DFT results

Crystal, Space group, System, Theory, Remark, Result
HfIr2In, "Fm-3m, No. 225", -, GGA-PBEsol, doubtful: the cell is unstable against strain in DFT, C11 111.5 GPa; C12 274.3 GPa; C44 106.6 GPa
CuGeP2, I-42d, "+2% biaxial strain in the (001) plane, other dimensions held", HSE, without LO-TO splitting, ω_max(Γ) 353 cm⁻¹
CdSn2As2, R-3m, -, HSE, without LO-TO splitting, ω_max(Γ) 186 cm⁻¹
LiHgBiF6, "P3, No. 143", -, r²SCAN, -, wavenumber of the lowest-lying optical phonon at the Brillouin zone centre (negative if imaginary) 50.42 cm⁻¹; direction-averaged optical dielectric constant 3.193; directionally averaged long-wavelength refractive index 1.787; extraordinary minus ordinary refractive index 0.041